crystal & symmetry & system & theory & remark & result \\
\hline
the aqueous cleavage of the Si-Si bond of SiH-Si at a corner of a ten-atom cage cut from silicon and capped with H, as on a (111) face (a cluster model of silicon) by HF2⁻ & - & 3 further explicit waters, etchant at 1 mol/L, associative path & ωB97M-V/SMD//B3LYP-D4 & this method missed its lab check; a lower path may exist & free energy of activation ΔG_act (25 °C, max. rise from reactants or any prior minimum) 112.8 kJ mol⁻¹; base-10 logarithm of the per-bond Eyring rate in s⁻¹ at 25 °C and an etchant concentration of 1 mol L⁻¹ -7.0; log_10 of the per-bond second-order Eyring rate constant (M⁻¹ s⁻¹) at 25 °C in the dilute limit -7.0 \\
(0001) surface of titanium carrying 0.8 F per nm² on the terrace & - & etch step *TiF + *F → TiF2(g) (the Ti is an adatom, and takes F from the terrace), periodic surface cell, 1.19 nm² in area & r2SCAN+rVV10 & not checked against measurements; r2SCAN+rVV10's magnetism here may be an artefact; the open-shell product is less sure & reaction energy to the separated products 4.27 eV; product desorption energy 3.74 eV; energy cost of releasing the gaseous product from its lowest adsorbed form found 4.06 eV \\
cerium(IV) oxide & Fm-3m & fluorite structure, uniaxial tension along [110], all other stress components relaxed & RPBE & past the first instability in r2SCAN & true tensile stress σ at ε = 15% 11.0 GPa; true tensile stress σ at ε = 17.5% 11.6 GPa; true tensile stress σ at ε = 20% 12.1 GPa; true tensile stress σ at ε = 22.5% 12.3 GPa; true tensile stress σ at ε = 25% 12.4 GPa; true tensile stress σ at ε = 27.5% 12.3 GPa \\
Si dangling bond back-bonded to three N atoms near the interface of Si3N4 on the polar faces of Al0.25Ga0.75N & - & 1.0 Å into the amorphous Si3N4 from interface 2, the N face, (000-1), of Al0.25Ga0.75N against Si3N4, total charge +1, reaction: Si-H + H on an anion → bare Si + H2 & hybrid DFT (HSE06) & one path at one site in one model; the bonds that change differ from those named; not checked against measurements & forward reaction barrier 1.87 eV \\
4H-silicon carbide & P63mc & interstitial titanium (Ti_i), M_tot = 2 μ_B at q = +2, M_tot = 3 μ_B at q = +1 & hybrid DFT (HSE06) & such values missed their lab check & photoluminescence linewidth at 0 K for recombination of a conduction-band electron with the defect in charge state +2 0.36 eV; free-to-bound emission linewidth at 0 K (hole capture in charge state +1) 0.39 eV \\
the reaction RhO(MeCp)* → Rh(MeCp)* + O* on Rh(211) & - & - & r2SCAN+rVV10//rev-vdW-DF2 & the same calculation in rev-vdW-DF2 missed its lab check; the slab's lower magnetic state isn't used & barrier height from the adsorbed reactant to the transition state 0.10 eV \\
gaseous RuI & - & name: ruthenium monoiodide & PBE0-D3(BJ)//ωB97X-D3(BJ) & not checked against measurements & IP_vert 7.74 eV; adiabatic IP 7.74 eV; adiabatic electron affinity EA_ad 1.56 eV \\
electron-attachment-induced cleavage of vapor-phase TiFCl2 into neutral TiFCl and the atomic chlorine anion & - & - & CCSD(T)//ωB97X-D3(BJ) & not checked against measurements & thermochemical threshold E_th(0 K) 1.25 eV \\
CH3(ads) on β-Mo2N(001) (Mo/N-term.) & - & - & optB88-vdW//rev-vdW-DF2 & the same calculation in rev-vdW-DF2 missed its lab check on binding energies & ΔG of adsorption at 200 °C and a pressure of 10 Pa, harmonic adsorbate model -1.00 eV; ΔG of adsorption at 300 °C and a pressure of 10 Pa, harmonic adsorbate model -0.76 eV; ΔG of adsorption at 400 °C and a pressure of 10 Pa, harmonic adsorbate model -0.52 eV \\
V_O near the m-HfO2(001)/a-SiO2 interface & - & 2.5 Å into the monoclinic HfO2 from interface 1, total charge 0, reaction: among the atoms of the O vacancy + H2, a step that breaks Hf-H and forms Hf-H and Hf-H & DFT (r2SCAN) & one path at one site in one model; a more direct path may be much lower; a doubtful saddle; no saddle lies above both ends; not checked against measurements & transition-state energy relative to the isolated neutral site and gas-phase H2 0.18 eV \\
the aqueous cleavage of the Si-N bond of SiF3-N(SiH3)2 (a cluster model of silicon nitride) by acid hydrolysis with H3O⁺ & - & 3 further explicit waters, etchant at 1 mol/L, associative path & PBE0-D3(BJ)/SMD//B3LYP-D4 & this method missed its lab check; in ωB97M-V/SMD it lies below a neighboring minimum, so is no barrier from that side & relative Gibbs energy of TS2 (2 H transfers, 25 °C, separated reactants = 0) 58.6 kJ mol⁻¹ \\
electron-induced heterolysis SiF2(OH) → SiF2⁺ + OH⁻ in the gas phase & - & - & ωB97M-V//ωB97X-D3(BJ) & not checked against measurements & thermochemical threshold E_th(0 K) 12.28 eV \\
CoCp2 adsorbed on bare anatase TiO2(101) & - & not dissociated, surface concentration 0.86E14 cm-2 & rev-vdW-DF2//r2SCAN+rVV10 & not checked against measurements; the gap nearly closes, so it's sensitive to the cell and method & energy of adsorption, negative when adsorption is favorable -1.24 eV \\
clean α-Al2O3(0001) surface & - & ordered monolayer of the amine C8H19N (R-NH2 → RNH2*, R = octyl), coverage 3.41 molecules nm⁻², 2 per surface cell & BEEF-vdW on rev-vdW-DF2 geometries & not checked against measurements & monolayer formation energy per molecule from the uncoated substrate and the vapor (negative values favorable) -1.93 eV \\
the reaction Zn(C2H5)2* → Zn(C2H5)* + C2H5* on Ir(111) & - & - & RPBE//rev-vdW-DF2 & this method puts whole depositions too far uphill & Δ_rE for separately adsorbed species -1.34 eV \\
a-InGaZnO (In:Ga:Zn = 1:1:4) & - & H atom (neighbours Zn at 1.67 Å (which has 3 O), Zn at 1.75 Å (3 O), Zn at 2.17 Å (4 O); nearest O at 2.34 and 2.66 Å) at interstitial H (charge -1; as H on metal; nearest metals Zn at 1.7 Å, Zn at 1.8 Å, Zn at 2.2 Å, Zn at 2.7 Å and Zn at 2.9 Å) & DFT (r2SCAN) & such values missed their lab check, which had only other elements; a learned potential made the glass; usually not the lowest form at this charge; the sign means little, as η is near 1 & C_Q(²H) 0.044 MHz; asymmetry η_Q of the quadrupole coupling tensor 0.90 \\
zb-Al0.67Sc0.33N supercell whose cation sublattice is 4.17% beryllium and whose anion sublattice is 4.17% oxygen & - & stress-free, Al30Sc16Be2N46O2 SQS supercell, one configuration & r2SCAN+rVV10 & - & effective coordination of N atoms 3.8; mean N bond length 1.937 Å; effective coordination of O atoms 2.8; mean O bond length 1.899 Å \\
amorphous SiO2 with 4.1 OH per nm² & - & reaction O-H* + Si(OEt)4 → O-Si(OEt)3* + EtOH (first ligand exchange), 1.45 nm² cell & RPBE//r2SCAN+rVV10 & not checked against measurements; one patch of a glass that a learned potential made & binding energy before reaction (negative if bound) -0.01 eV; reaction energy from separated reactants to separated products -0.18 eV; energy of the separated products relative to the separated reactants, at the best site found -0.08 eV; energy of the adsorbed products relative to the separated reactants, before desorption -0.11 eV; desorption energy of the gaseous product -0.07 eV \\
reaction Al(iPr-amd)(CH3)* → Al(iPr-amd)* + CH3* on Al/Ni-terminated NiAl(110) & - & iPr-amd: N,N'-diisopropylacetamidinate & rev-vdW-DF2 & this method puts whole depositions too far uphill & Δ_rE for separately adsorbed species 0.39 eV \\
IGZO & P2/m & vacancy–hydrogen complex (V_Ga–H_i), Ga and Zn ordered in rows, charge -1, spin 1/2, about C1 symmetry, nucleus: Ga with 5 O at 1.86 to 2.18 Å, 1.89 Å from the atom with the most spin & r2SCAN on HSE06 geometries & this charge is never the stable one; the isotropic part lacks core polarization; in a test radical the isotropic part was over 25% off the all-electron value & isotropic hf interaction constant a of ⁶⁹Ga -83.8 MHz; Ga-69 dipolar hyperfine constant A_dip (A∥ = A_iso + 2A_dip) -0.96 MHz \\
silicon & Fd-3m & Cr interstitial at the 30° Shockley partial dislocation, Burgers vector 1/6⟨112⟩, line along ⟨110⟩, glide plane (111), core structure: glide set, with its core atoms paired along the line, one defect per 15.4 Å of line & HSE06 on r2SCAN geometries & not checked against measurements & most stable charge state at the dislocation core with the Fermi level at mid-gap 1 e; most stable charge state in the bulk with the Fermi level at mid-gap 1 e \\
a-InGaZnO (In:Ga:Zn = 2:1:3) & - & In atom (neighbours O at 2.08, 2.15, 2.23 and 2.43 Å; H at 2.02 Å; nearest metal Zn at 3.04 Å; 2.02 Å from the defect) at an O vacancy holding one H (charge 0; as H on metal; the missing O was bonded to 2 In and 1 Zn; nearest metals Zn at 1.8 Å, In at 2.1 Å, In at 2.3 Å, In at 3.4 Å and Zn at 3.4 Å) & LAK on r2SCAN geometries & not checked against measurements; a learned potential made the glass; it may ionize in a larger cell; the isotropic part lacks core polarization; this form is never the stable one in HSE06 & A_iso(¹¹⁵In) 1643 MHz; ¹¹⁵In A-tensor principal value (smallest by absolute value) 1592 MHz; principal value of A(¹¹⁵In) with the second-largest magnitude 1594 MHz; ¹¹⁵In A-tensor principal value (largest by absolute value) 1744 MHz \\
interstitial Li in amorphous Si2N2O & - & averaged over the lowest-energy site in each cell & HSE06 on r2SCAN geometries & not checked against measurements; a learned potential made the glass; the guest binds to a flaw of the glass in some cells; charge or spin leaves the guest in some cells & (+/0) CTL above the VBM 3.15 eV \\
bare GaN(10-10) & - & Cl atom (bonded to Ga of the surface) of the adsorbed product of the step MoO2Cl2 → MoO2Cl* + Cl*, coverage 1.01 per nm² & r2SCAN ΔSCF on r2SCAN+rVV10 geometries & not checked against measurements; the product may have lower forms & chemical shift ΔE_b of the chlorine 2p3/2 binding energy relative to chlorine bonded to molybdenum in MoO2Cl2 vapour -3.47 eV; Cl 2p3/2 initial-state shift vs. Mo-bound Cl in MoO2Cl2(g) -2.15 eV; screening contribution to the Cl 2p3/2 binding energy shift with respect to Cl bound to Mo in gaseous MoO2Cl2 -1.32 eV \\
formation of SiH3* and H* from adsorbed SiH4 on (010)-oriented ScSi with Sc/Si surface termination (Miller indices for c < a < b) & - & - & rev-vdW-DF2 & this method missed its lab check & barrier height from the adsorbed reactant to the transition state 0.28 eV; transition-state level on the energy profile, with the gas-phase reactant as zero -0.80 eV \\
gas-phase reaction cyclo[C(CCH)CHCHCHCHCH] → cyclo[C(CCH)CHCCCHCH] + H2 & - & - & RPBE//PBE0-D3(BJ) & not checked against measurements & enthalpy of reaction at 298 K 364.1 kJ mol⁻¹ \\
surface reaction CH3CHCH3(ads) → CH3CCH3(ads) + H(ads) on C49-TiSi2(021) with Si termination (lattice parameters a < c < b) & - & - & r2SCAN+rVV10//rev-vdW-DF2 & the same calculation in rev-vdW-DF2 missed its lab check; the saddle has no imaginary mode on a rigid slab & barrier height from the adsorbed reactant to the transition state 1.13 eV \\
bare (0001) face of ruthenium & - & tricarbonyl(trimethylenemethane)ruthenium adsorbed on a full inhibitor layer of butylphosphonic acid (bound by BuPO3H2 → PC4H10O3* + ½ H2; 5.7 per nm²), less one molecule per cell,, 1.57 nm² of surface per supercell & r2SCAN+rVV10 & not checked against measurements; the reference layer relaxed to a lower form & molecular ΔE_ads (negative for binding) -0.49 eV \\
TaC(100)-supported Ir_5 cluster (bare support) & - & adsorbed without reacting with the surface & RPBE & the same calculation in r2SCAN+rVV10 missed its lab check; a larger cell may hold a lower, longer shape & energy of the heaped or upright form less the flat-lying form -0.47 eV \\
a-InGaZnO (In:Ga:Zn = 1:2:1) & - & O atom (neighbours Zn at 1.98 Å (which has 5 O), Ga at 2.01 Å (5 O), In at 2.18 Å (5 O), In at 2.25 Å (5 O); 2.79 Å from the defect) at an O vacancy (charge +2; the missing O was bonded to 3 In; nearest metals In at 2.3 Å, In at 2.5 Å, In at 2.7 Å, Ga at 3.3 Å and Ga at 3.9 Å) & LAK with a full core hole on r2SCAN geometries & such values missed their lab check; a learned potential made the glass & shift in the O K-edge absorption threshold with respect to the same atom without the defect -0.46 eV; shift in the center of gravity of the O K-edge absorption relative to the same atom without the defect -0.18 eV \\
ML GeS (structure type: SnS) & - & at +4% strain along the zigzag axis with the other axis held, in a form with the cell's two metals shifted opposite ways, on the polar form's lattice & DFT (r2SCAN) & not checked against measurements & E_tot w.r.t. the polar form 223.90 meV per 4-atom cell \\
SrAg2Ge2 & I4/mmm & - & TASK & not checked against measurements & ballistic conductance per unit area across the (001) plane 0.547 ×10¹⁵ S/m²; ballistic conductance per unit area across the (100) plane 0.425 ×10¹⁵ S/m²; ballistic conductance per unit area across the (110) plane 0.428 ×10¹⁵ S/m²; ballistic conductance per unit area across the (101) plane 0.446 ×10¹⁵ S/m²; ballistic conductance per unit area across the (111) plane 0.435 ×10¹⁵ S/m²; direction-averaged specific Sharvin conductance 0.470 ×10¹⁵ S/m² \\